DFT results

Ba6SeTe3S2 (C2, no. 5)
functional: HSE06
theoretical electronic band gap: 2.34 eV